ordered Hf0.5Zr0.5O2 (space group Pc, #7), N_O, polar orthorhombic phase, Hf and Zr in alternate (001) planes, charge 0, spin 1/2, on the O site with 2 Hf and 1 Zr at a mean 2.11 Å, about C1 symmetry, nucleus: Hf with 6 O at 2.04 to 2.24 Å and 1 N at 2.18 Å, 2.18 Å from the atom with the most spin by HSE (remark: this charge is never the stable one; the isotropic part lacks core polarization) -> hafnium-177 hyperfine interaction tensor eigenvalue closest to zero -17.1 MHz, ¹⁷⁷Hf principal hyperfine coupling constant (middle by magnitude) -18.2 MHz, ¹⁷⁷Hf A-tensor eigenvalue of largest magnitude -19.7 MHz
Ru(C6H6)/Ru(10-11) adsorption system by rev-vdW-DF2 -> total net Bader charge summed over the adsorbate atoms -0.44 e, ΔΦ_ads at an area of 0.93 nm² per adsorbate -1.09 eV, highest harmonic vibrational frequency of the adsorbate 3037 cm-1
short-circuited Ir/PbTiO3/Ir heterostructure (tetragonal P4mm film, all layers (001)-oriented), 17 cation planes thick, ending in TiO2, fcc Ir strained to fit the film, abrupt single-domain model by TASK on r2SCAN+rVV10 geometries (remark: the same calculation in r2SCAN+rVV10 missed its lab check; carriers spilled into the film in r2SCAN+rVV10, so barriers and fields reflect a pinned band edge, not the interface; includes any change in the interface's bonding) -> change in the interfacial barrier EC − EF on ferroelectric switching (P away from minus toward the electrode) 1.07 eV
reaction MoCp(CO)2(NO)* → Mo(CO)2(NO)* + (Cp)* on Mo(110) by harmonic transition-state theory on rev-vdW-DF2 (remark: this method missed its lab check on barriers; it probably has a faster way to split; DFT didn't follow the whole path) -> log10 of the rate constant of the forward reaction in s⁻¹ at 200 °C -14.7, log10 of the rate constant of the forward reaction in s⁻¹ at 300 °C -9.7, log10 of the rate constant of the forward reaction in s⁻¹ at 400 °C -6.2, log10(k_rev/s⁻¹) at 300 °C, per site at unit coverages -9.4, log10 of the fraction of gas-phase collisions with the surface that lead to reaction at 300 °C 0.0